Computed values

Task: estimate the r2SCAN result for hexagonal Hf3Nb2Si3 [P63/mcm, hexagonal].
Answer: bulk modulus 165 GPa

Q: What does r2SCAN+rVV10 give for Zr2S [Pnnm]?
A: The bulk modulus is 140 GPa.

Q: What does r2SCAN+rVV10 give for Ca3SiO [C2/c]?
A: The bulk modulus is 38 GPa.

When KVO3 (Pbcm) is measured, the bulk modulus is 84.7 GPa (single crystal, isothermal, linear P-V fit, single-crystal XRD).
Task: estimate the r2SCAN+U+rVV10 result for orthorhombic KVO3 [Pbcm, orthorhombic].
Answer: bulk modulus 37 GPa

Q: What does r2SCAN give for monoclinic Al6CON4 [P21, monoclinic]?
A: The bulk modulus is 194 GPa.

Task: estimate the r2SCAN+rVV10 result for monoclinic ErMoO4Cl [C2/m, monoclinic].
Answer: bulk modulus 86 GPa

Q: What does r2SCAN give for W3ReC4 [Fmm2]?
A: The bulk modulus is 414 GPa.

When GaS (P63/mmc) is measured, the bulk modulus is 37 GPa.
Task: estimate the r2SCAN+rVV10 result for beta-GaS.
Answer: bulk modulus 36 GPa